DFT results

formula  symmetry  system  experimental value  method  remark  result
AlGeP  P3m1  -  -  Boltzmann equation in r²SCAN  -  relative coherence contribution to the lattice thermal conductivity at room temperature (BTE, r2SCAN) 0.00 %; κ_L anisotropy (max/min) at room temperature from the r²SCAN phonon BTE 1.79; smallest principal value of the lattice thermal conductivity tensor at room temperature from the Boltzmann transport equation with r²SCAN 30.69 W m⁻¹ K⁻¹; mean phonon Γ/ω at room temperature (r2SCAN BTE) 0.30 %; direction-averaged lattice contribution to the thermal conductivity at room temperature from Boltzmann transport theory at the r2SCAN level 46.79 W m⁻¹ K⁻¹; direction-averaged κ_L (r2SCAN, 300 K, 20 nm grains) 8 W m⁻¹ K⁻¹
Sc3MgCd4  P4/mmm  -  -  r2SCAN  the magnetic order is undecided  maximum on-site magnetic moment 0.21 μB; μ_0M 0.00 T; abs(P(E_F)) 0.00 %; FM stabilisation energy against the most favourable competing order -3 meV per magnetic atom
Zr6C2N  P42/mnm  -  -  linear response in r²SCAN  -  electron-phonon coupling strength 0.44
perovskite lanthanum lutetium oxide  -  -  optical gap 5.6 eV (perovskite)  DD-RSH-CAM with spin-orbit coupling  -  computed electronic band gap 7.6 eV
strontium subnitride  R-3m  -  -  phonons alone in r²SCAN, at 300 K  -  electron mean free path λ at room temperature (r2SCAN, with any SOC correction) 44.8 nm; phonon-limited electrical resistivity at room temperature (r2SCAN, including any spin-orbit correction) 8.43 uOhm cm
Dy3Se2  R-3m  -  -  r²SCAN+rVV10  -  volume 26 Å^3/atom
Zr3Al3C5  P63/mmc  -  -  r²SCAN, for the best-conducting or the mean polarisation  -  photon energy at which the interband ε_2 reaches 1 for the best-conducting or the mean polarization 1.22 eV; lowest plasmon energy for the most conductive or the average polarisation 1.08 eV
Cs2Mg3SnP4  Ibam  -  -  r2SCAN  -  volume 28 Å^3/atom
NaWO3  Pm-3m  -  -  r2SCAN  -  compression modulus 231 GPa
Zn2TeSe  I-42d  -  -  PBEsol, with HSE06's band energies  -  hole transport lifetime τ_tr 31 fs; hole mobility parallel to the c axis of a uniaxial crystal 110 cm2/V·s; full-matrix-element hole mobility along the axis where it is largest 110 cm2/V·s; magnitude of the Seebeck coefficient at a hole concentration of 10¹⁸ cm⁻³ in that model 430 uV/K; hole density-of-states effective mass (HSE06 bands) 0.56 m0; ab-plane electron mobility μ_e for tetragonal, trigonal or hexagonal symmetry 1000 cm2/V·s
Ba4ZrN4  P-1  temperature: 300, grain: 20, mass of: Ba, mass: 56.4  -  Boltzmann equation in r²SCAN, with Ba's mass set to 56.4  -  orientationally averaged lattice thermal conductivity κ_lat with boundary scattering in 20 nm grains and the mass of one element changed (r²SCAN-BTE, T = 300 K) 1.09 W m⁻¹ K⁻¹
CdZn3Se4  P-43m  temperature: 300  -  Boltzmann equation in PBEsol  -  directionally averaged lattice thermal conductivity κ_l at room temperature from the phonon BTE with PBEsol force constants 8.33 W m⁻¹ K⁻¹; lattice thermal conductivity along the least conductive direction at room temperature (BTE, PBEsol) 8.33 W m⁻¹ K⁻¹; ratio of κ_ph in the most conductive direction to that in the least conductive (300 K, Boltzmann equation, PBEsol) 1.00; average fractional linewidth Γ/ω at room temperature from the phonon BTE with PBEsol force constants 1.59 %; relative contribution of phonon coherences to the lattice thermal conductivity at room temperature (BTE, PBEsol) 2.09 %
Ir3Ge7-type molybdenum antimonide(111) surface  -  -  -  r2SCAN  -  E_surf 0.9 J m⁻²
RhPdB  Fdd2  (311) surface  -  r2SCAN  -  E_surf 2.0 J m⁻²
Sc3CO2  Immm  -  -  r2SCAN  -  volume 12 Å^3/atom
BiGa2S4  P4/nnc  -  -  Boltzmann equation in r²SCAN  -  relative coherence contribution to the lattice thermal conductivity at room temperature (BTE, r2SCAN) 4.00 %; κ_L anisotropy (max/min) at room temperature from the r²SCAN phonon BTE 2.30; smallest principal value of the lattice thermal conductivity tensor at room temperature from the Boltzmann transport equation with r²SCAN 3.16 W m⁻¹ K⁻¹; mean phonon Γ/ω at room temperature (r2SCAN BTE) 1.80 %; direction-averaged lattice contribution to the thermal conductivity at room temperature from Boltzmann transport theory at the r2SCAN level 4.53 W m⁻¹ K⁻¹
LiNiAsO4  Imma  -  -  r²SCAN+U  without scattering by spins  κ_L along a at room temperature (BTE, r2SCAN+U) 13.78 W m⁻¹ K⁻¹; lattice thermal conductivity along the b axis at room temperature (BTE, r2SCAN+U) 8.90 W m⁻¹ K⁻¹; c-axis lattice thermal conductivity at room temperature from the Boltzmann transport equation with r2SCAN+U 10.04 W m⁻¹ K⁻¹; r2SCAN+U Boltzmann-transport lattice thermal conductivity κ_l along the highest-κ direction at room temperature 13.78 W m⁻¹ K⁻¹; average κ_L at room temperature without isotope scattering (r2SCAN+U, phonon BTE) 11.03 W m⁻¹ K⁻¹
barium digermanate  Pbam  -  -  r²SCAN with independent particles and HSE06's gap  -  ν_d 33.5; polarization anisotropy of the absorption onset 0.16 eV; high-frequency dielectric constant ε_∞ in the independent-particle approximation 3.71; theoretical maximum solar cell efficiency for a film 500 nm thick 0.6 %; abs. coeff. (589 nm) 0.00 per μm
chalcopyrite magnesium silicon arsenide  -  -  -  Boltzmann equation in r²SCAN  -  relative coherence contribution to the lattice thermal conductivity at room temperature (BTE, r2SCAN) 0.60 %; r2SCAN anisotropy ratio (max/min) of the lattice thermal conductivity κ_L at room temperature 1.02; minimum over directions of the r2SCAN lattice thermal conductivity (LTC) at room temperature 21.08 W m⁻¹ K⁻¹; average frequency-normalised phonon broadening at room temperature at the r2SCAN level 0.5 %; direction-averaged lattice contribution to the thermal conductivity at room temperature from Boltzmann transport theory at the r2SCAN level 21.22 W m⁻¹ K⁻¹
Al11O15N  P1  -  -  r2SCAN  -  volume 9 Å^3/atom
Ca3CdO4  Cmmm  -  -  r²SCANh  -  computed minimum direct band gap 4.41 eV; computed band gap in the presence of spin-orbit coupling 4.13 eV; theoretical density 4.57 g cm⁻³; energy above the lowest-energy combination of other phases 1 meV atom⁻¹
potassium nickel(IV) periodate  P312  -  -  r²SCAN+U  -  Γ_4ph/Γ_total of heat-carrying phonons at room temperature (r2SCAN+U, BTE) 11.0 %
MgZn3O4  Cm  -  -  r2SCAN  -  static dielectric constant 8
V6MnGa  P4/mmm  -  -  r²SCAN, with independent particles  -  imaginary refractive index k of the film at 248 nm 3.07; film refractive index at 248 nm 1.51